Compound  Symmetry  System  Method  Remark  Result
gaseous RhOI2  -  name: diiodooxorhodium  ωB97M-V//ωB97X-D3(BJ)  -  I 5p share of the extra electron's orbital in the relaxed anion 40 %; Rh 4d share of the extra electron's orbital in the relaxed anion 39 %; O 2p share of the extra electron's orbital in the relaxed anion 20 %; root-mean-square radius of the extra electron's orbital in the relaxed anion 2.2 Å
pristine Ir(111)  -  ordered monolayer of the phosphonic acid C12H27O3P (R-PO(OH)2 → RPO3H* + ½ H2, R = dodecyl)  BEEF-vdW on rev-vdW-DF2 geometries  not checked against measurements; a thicker slab probably binds a little more strongly; a small difference, which magnifies errors  reaction energy per added molecule (on going from 3.93 to 4.49 per nm², negative if favourable) -0.1 eV; reaction energy per added molecule (on going from 4.49 to 5.24 per nm², negative if favourable) -2.4 eV
bare Ru(0001) surface  -  reaction Ru(EtCp)(dmpd) → C14H19Ru* + H* (by C-H scission; Ru(EtCp)(dmpd) = (2,4-dimethylpentadienyl)(ethylcyclopentadienyl)ruthenium) at a full inhibitor layer of (dimethylamino)trimethylsilane (bound by SiMe3(NMe2) → SiC5H14N* + ½ H2; 1.9 per nm²), 1.57 nm² supercell, gas pressure 10 Pa  transition-state theory on rev-vdW-DF2//r²SCAN+rVV10  not checked against measurements; assumes that the H is carried off; the inhibitors move aside, over an unknown barrier; with estimated vibrations  log10 of the net rate per site in s⁻¹, ignoring competing reactions (150 °C) -7.1; log10 of the net rate per site in s⁻¹, ignoring competing reactions (250 °C) -5.9; log10 of the net rate per site in s⁻¹, ignoring competing reactions (350 °C) -5.1
[Co(C₂O₄)(H₂O)₄] (solvent: water)  -  octahedral, quartet, ligand bound by 2 carboxyl O; ligand, in any protonation state: oxalate  B3LYP-D4/C-PCM with 12 explicit outer waters  -  mean bond length from Co to the ligand's carboxyl O 2.093 Å; mean bond length from Co to water 2.149 Å; number of hydrogen bonds donated to the outer waters 8; number of hydrogen bonds accepted from the outer waters 6
Si(111) with a full layer of H, one on each top Si atom  -  etch step I(g) → I (on the site's own Ge), with the surface's Ge-I parted (the first reaction of I• near the Ge-Si back bond of (*Si)GeI3), 1.15 nm^2 surface supercell  rev-vdW-DF2//r²SCAN+rVV10  r2SCAN+rVV10 missed its lab check on barriers; a barrierless path may exist; another bond may react more easily; semilocal DFT tends to lower or remove radicals' barriers; without the halogen atom's spin-orbit coupling  transition-state energy (relative to the separated reactants) -0.02 eV
a-InGaZnO₄ (cooling rate 270 K/ps)  -  In atom (bonded to 6 O; 3.48 Å from the defect) at interstitial H (charge +1; as a hydroxyl; nearest metals Zn at 2.6 Å, Ga at 2.7 Å, In at 2.7 Å, Zn at 2.7 Å and Zn at 2.8 Å)  r2SCAN  not checked against measurements; a learned potential made the glass; without the cell's charged background, about 0.2 eV higher per unit of positive charge; with the core hole its sign may differ  initial-state In 1s binding-energy shift (relative to its element's mean in the defect-free film) 0.13 eV; initial-state In 1s binding-energy shift (relative to the same atom without the defect) 0.04 eV
HfSiO4  I41/amd  Ge on Hf's site, charge -1, spin 1/2, about C2v symmetry, nucleus: O with 1 Si at 1.62 Å, 1 Ge at 2.17 Å and 1 Hf at 2.18 Å, 2.17 Å from the atom with the most spin, mean of 2 alike  DD-PBE0 on HSE06 geometries  this charge is never the stable one  isotropic ¹⁷O hyperfine coupling a -95.6 MHz; axial ¹⁷O hyperfine coupling b (A∥ = a + 2b) -12.5 MHz; quadrupole coupling eQVzz/h of ¹⁷O 3.53 MHz; net spin on the atom (in its Voronoi cell) 0.081 electrons
gas-phase dissociative ionization e⁻ + Hf(iPr)(OMe)3 → Hf(iPr)(OMe)2⁺ (rearranged) + OCH3 + 2 e⁻  -  -  r²SCAN-D4//ωB97X-D3(BJ)  not checked against measurements  thermochemical threshold energy at 0 K 10.63 eV
monoclinic HfO₂  P2₁/c  F at an interstitial site (Fᵢ), overall spin moment 2 μB when the defect charge is +1, 1 μB when it is 0, metastable arrangement when it is 0  r2SCAN  the same atoms are lower as another defect; one charge would lose its carrier to a band; such energies were too low in their lab check  vertical emission energy if radiative (electron capture at charge +1) 3.45 eV
aqueous-phase Si–O bond scission in the SiO₂ cluster model Si(OH)F₂-OSiH₃ by HO₂⁻ without O–O cleavage in the anion  -  explicit solvation by 3 further H2O, 1 mol dm⁻³ etchant, by an associative mechanism  ωB97M-V/SMD//B3LYP-D4  this method missed its lab check  gas-phase electronic part of the Gibbs energy barrier at 25 °C 101.6 kJ/mol; continuum solvation part of the Gibbs energy barrier at 25 °C -14.2 kJ/mol; zero-point part of the Gibbs energy barrier at 25 °C -10.5 kJ/mol; thermal enthalpy part of the Gibbs energy barrier at 25 °C -5.4 kJ/mol; entropic (-TΔS) part of the Gibbs energy barrier at 25 °C 13.3 kJ/mol
amorphous SiOₓ with x = 1.75 (modelled as Si40O70)  -  reaction Si-O + H2O → Si-OH + H-O of one molecule with one Si-O bond, at one 1.63 Å bond picked as typical, with the attacked Si bonded to 4 O, and the leaving O to 2 Si at an angle of 139° to the bond, in the product  r²SCAN+rVV10  the glass is a bond-switching model; other bonds change too  distance from the attacked Si to the leaving O 2.67 Å; distance from the attacked Si to the molecule's O 1.67 Å; distance from the molecule's O to the transferred H 3.21 Å; distance from the leaving O to the transferred H 0.97 Å
pristine W(110)  -  C atom (in C2H5; bonded to 2 H and C, and to 3 W of the surface) of reacted ZnEt2 (split into C2H5Zn (on W) and C2H5 (on W)), θ = 0.88 nm⁻²  r²SCAN+rVV10  other products may be lower  bond length C-H 1.13 Å; bond length C-C 1.52 Å; shortest bond length C-W (to the surface) 2.26 Å; longest bond length C-W (to the surface) 2.45 Å; height above the adsorbate-free surface's top heavy atom 1.8 Å
reaction Al(dmap)I2* → AlI2* + dmap* on Al-terminated θ-CuAl2(001)  -  dmap: 1-dimethylamino-2-propoxide  harmonic transition-state theory on optB88-vdW//rev-vdW-DF2  the same calculation in rev-vdW-DF2 missed its lab check on barriers; DFT didn't follow the whole path  log10 of the forward rate constant in s⁻¹ (200 °C) 1.0; log10 of the forward rate constant in s⁻¹ (300 °C) 3.2; log10 of the forward rate constant in s⁻¹ (400 °C) 4.7; log10 of the backward rate constant in s⁻¹ (300 °C, per site at unit coverages) 3.9; log10 of the reaction probability per collision from the gas (300 °C) 0.0
wurtzite GaN with Mg on 16.7% of the cation sites and Ti on 16.7% of the cation sites  -  (0001) film at -2% biaxial strain, one quasi-random Ga32Mg8Ti8N48 cell  r²SCAN+rVV10  this method missed its lab check  optical permittivity perpendicular to c 5.73; optical permittivity along c 6.01
Mg₅Ga₂  Ibam  r²SCAN meta-GGA geometry, axes labelled b, a, c from longest to shortest  LAK  -  ballistic conductance per area (across the (111) plane) 0.500 ×10¹⁵ S/m²
[Au(C₂O₄)(H₂O)]⁻ in aqueous solution  -  linear, singlet, ligand bound by 1 carboxyl O; ligand, in any protonation state: oxalate  ωB97M-V/SMD//B3LYP-D4 with 12 explicit outer waters  -  total intrinsic atomic orbital charge on the outer waters -0.10 e
Nb  Im3̄m  Ge replacing Nb at the peak of the γ-surface path for a 1/2[11̄1] displacement on (110)  RPBE on r²SCAN geometries  not checked against measurements  segregation energy (on the site nearest the fault plane, negative if bound) -0.143 eV
bare m-ZrO₂(1̄11) surface  -  surface O atom (bonded to 3 Zr, and to Si of the adsorbate; 0.2 Å below the adsorbate-free surface's top heavy atom) beside reacted Si2Cl6 (split into Cl4Si2 (on O and Zr) and 2 × Cl (on Zr)), θ = 0.75 nm⁻²  HSE06 ΔSCF on r²SCAN+rVV10 geometries  its lab check passed, but had no case like this; other products may be lower  core-level O 1s binding energy (from the vacuum level of the adsorbate-free surface, calibrated to one measured line) 537.13 eV; core-level O 1s binding-energy shift (relative to the substrate's own line) 1.95 eV
an interstitial O2 molecule in amorphous In-Ga-Zn oxide (In:Ga:Zn = 3:1:2)  -  at a site beside a void where it rests at charge 0 as a triplet O2 molecule, with O bonded to no metal, and O bonded to no metal  DD-PBE0  a learned potential made the glass; not checked against measurements, and a related check on crystals missed; one site in one model; includes a lasting rearrangement of the glass  transition level below conduction band (0/-2) 1.08 eV; transition level below conduction band (0/-1) 1.56 eV; transition level below conduction band (-1/-2) 0.60 eV
amorphous In-Zn oxide (In:Zn = 5:1)  -  O atom (bonded to 3 In and 1 Zn; 3.48 Å from the defect) at interstitial H (charge -1; as H on metal; nearest metals In at 1.9 Å, In at 1.9 Å, Zn at 2.8 Å, Zn at 2.9 Å and In at 3.1 Å)  HSE06 on r²SCAN geometries  such values missed their lab check; a learned potential made the glass; usually not the lowest form at this charge; includes a lasting rearrangement of the glass  quadrupole coupling C_Q of ¹⁷O -2.84 MHz
anatase TiO₂(101) without adsorbates  -  etch step HF(g) → F (on 1 Ti) + H (on 1 O) (HF splitting its H-F bond, starting over Ti and O), 1.16 nm^2 surface supercell  rev-vdW-DF2//r²SCAN+rVV10  not checked against measurements  adsorption energy before reaction (negative if bound) -0.57 eV; reaction energy (from the separated reactants to the product) -1.03 eV
reaction Co(acac)3(g) + 2 SiCl4(g) + 5/2 H2(g) → CoSi2(s) + 2 CH2CO(g) + 7/2 C2H4(g) + 4 CO(g) + 8 HCl(g)  -  acac: acetylacetonate  RPBE//rev-vdW-DF2  this method missed its lab check, putting depositions too far uphill  electronic reaction energy 12.36 eV; reaction free energy with each gas at 1 bar (200 °C) 2.04 eV; reaction free energy with each gas at 1 bar (300 °C) 0.12 eV; reaction free energy with each gas at 1 bar (400 °C) -1.79 eV
a-In₂O₃  -  In atom (bonded to 6 O; 3.72 Å from the defect) at an O vacancy holding one H (charge +1; as H on metal; the missing O was bonded to 4 In; nearest metals In at 1.9 Å, In at 2.2 Å, In at 2.3 Å, In at 2.5 Å and In at 3.7 Å)  r2SCAN  not checked against measurements; a learned potential made the glass; without the cell's charged background, about 0.2 eV higher per unit of positive charge; with the core hole its sign may differ  initial-state In 1s binding-energy shift (relative to its element's mean in the defect-free film) 0.33 eV; initial-state In 1s binding-energy shift (relative to the same atom without the defect) 0.05 eV
Nb₂O₅ (amorphous)  -  one He atom, deepest energy well in a single cell, centered 3.05 Å from the closest atom of the undisturbed matrix, with a closest contact of 3.06 Å between He and O  r²SCAN+rVV10  not checked against measurements; a learned potential made the glass  solution energy (from the free gas, negative if bound) -0.05 eV; zero-point correction to the solution energy 0.02 eV